Formula & System & Theory & Remark & Energy of the heaped or upright form less the flat-lying form [eV] \\
\hline
Ni_2 on monolayer h-BN & not reacted with the substrate & HSE06+D3(BJ)//r²SCAN+rVV10 & the same calculation in r2SCAN+rVV10 missed its lab check; the program warned about an electronic state & -0.11 \\